Compound & Space group & Functional & ⟨V$_{Bader}$⟩(C) [Å³] & ⟨V$_{Bader}$⟩(H) [Å³] & ⟨V$_{Bader}$⟩(O) [Å³] & ⟨V$_{Bader}$⟩(S) [Å³] & ⟨V$_{Bader}$⟩(F) [Å³] \\
\hline
C$_{10}$H$_{12}$F$_2$O$_2$S & P2$_1$ & r2SCAN+rVV10 & 9.5 & 5.9 & 16.8 & 15.3 & 15.7 \\